DFT results

DFT-LDA run on rhombohedral H₁₂PbSnSr₂ (R-3, rhombohedral) (remark: doubtful: it includes the strain energy of another functional's geometry) finished: enthalpy of mixing ΔH_mix from the R-3 end members SrPbH₆ and SrSnH₆ = 1.352 meV atom⁻¹